DFT results

PuGa in I4/mmm | HSE06 | theoretical electronic band gap: 0.0 eV
Au2GaSn2 in Cmc21, orthorhombic, uniaxially strained by +2.4% along [010] | PBEsol | N(E) within ~0.2 eV of EF: 0.265 states/eV per atom | strain energy: 2.443 meV per atom | σ (uniaxial, tension positive): 1.353 GPa
AsInPbCl6 in P312 | HSE06 | theoretical min. direct gap: 2.903 eV
MoN2V3 in P3m1, trigonal | MS1 | formation energy per atom: -0.7 eV/atom
Ge4Hf2Ni4Ti in Immm, orthorhombic, uniaxially strained by +1.6% along [010] | MACE-MPA-0 (machine-learned potential) | strain energy: 1.730 meV per atom | σ (uniaxial, tension positive): 2.348 GPa
C8H12P4 in P-1, triclinic, external pressure of 3 GPa | r2SCAN+D3(BJ) | theoretical min. direct gap: 2.049 eV
CoMoTiZr in P4mm, tetragonal | r2SCAN (remark: doubtful: it includes the strain energy of another functional's geometry) | formation energy per atom: -0.1 eV/atom
yttrium bromide in P63/m, hexagonal | PBEsol+SOC | hole eff. mass (directional harmonic avg.): 1.019 m₀
Ni2Rh4TaW in C2, monoclinic | HSE06 | N(E) within ~0.4 eV of EF: 0.441 states/eV per atom
CO5PuRb in P63/mmc, hexagonal | r2SCAN | formation energy per atom: -2.5 eV/atom
GeRh2SiSr in I4mm, tetragonal | MS1 | N(E) within ~0.2 eV of EF: 0.267 states/eV per atom
Cs2Sb2Se3Te in P1, triclinic | HSE06 | theoretical min. direct gap: 2.208 eV
Li8O8SnTi in Amm2, orthorhombic | r2SCAN | theoretical electronic band gap: 4.1 eV
Ca3GeNi7Si in R3m, rhombohedral | r2SCAN | N(E) within ~0.4 eV of EF: 0.547 states/eV per atom
CrPbRh2 in I4/mmm, tetragonal, biaxially strained by +2% in the (001) plane, cell otherwise fixed | PBEsol+SOC | magnetic moment: 0.0 μB per atom
ZnSeO4 in I41/a, on the lattice of ZnMoO4 | HSE06 | theoretical electronic band gap: 3.4 eV